Simulation summary

[rev-vdW-DF2 with spin-orbit coupling] van der Waals stack of two identically oriented H-MoTe₂ monolayers arranged as AbA BcB, biaxial strain of -1%, stacking sequence read from the bottom up, capital letters denote anions (remark: not checked against measurements): valence band maximum relative to the vacuum above (at K) = -4.916 eV, share of the valence band maximum on layer 1 from the bottom = 2 %, share of the valence band maximum on layer 2 from the bottom = 98 %, conduction band minimum relative to the vacuum above (at 0.61 of the way from Γ to K) = -4.057 eV, share of the conduction band minimum on layer 1 from the bottom = 59 %, share of the conduction band minimum on layer 2 from the bottom = 41 %